Calculated properties

| formula | space group | theory | result |
|---|---|---|---|
| Ca2Cu4GaGe3 | P-4m2 | r2SCAN | mean Bader charge (Ca) 1.40 e; mean Bader charge (Cu) -0.32 e; mean Bader charge (Ga) 0.02 e; mean Bader charge (Ge) -0.52 e |
| LaFeO2(O2) | P-1 | r2SCAN+U | mean Bader charge (La) 2.21 e; mean Bader charge (Fe) 1.65 e; mean Bader charge (O) -0.97 e |